Crystal & Symmetry & Case & Functional & Remark & Computed bandgap [eV] \\
\hline
WMnSr2O6 & P21/c & (100) in-plane biaxial strain of +2.4% & PBEsol0 & not the ground state & 3.47 \\
N3Cl & Cmc21 & - & HSE06+D3 & - & 3.90 \\
Sc2SiSe & R-3m & -1.5% uniaxial strain along [11-20] & HSE & - & 0.00 \\
Al2Ni7 & P-3m1 & - & PBEsol+DMFT & - & 0.00 \\
Hg3Be3SeTe5 & P3m1 & uniaxial [0001] strain of +2% & MN12-SX & - & 0.22 \\
Cu4La3Ge4 & I-43m & - & HSE & - & 0.00 \\
In2NiYb & Cmcm & uniaxial [010] strain of -3% & LDA & - & 0.00 \\
GaTlRb2Cl6 & P4/mmm & - & GGA-PBEsol & - & 0.00 \\